## Cu2 Ga1 Pt9 (P4/mmm, tetragonal), neutral vacant platinum site (site 1 of 4), calculated in a cell of 48 atoms
optPBE-vdW results
DOS near E_F (about ±0.4 eV): 0.811 states/eV per atom

## Cu1 Ir1 La2 Mg4 (Amm2, orthorhombic), neutral iridium self-interstitial, calculated in a cell of 24 atoms
N12 results
DOS near E_F (about ±0.4 eV): 0.593 states/eV per atom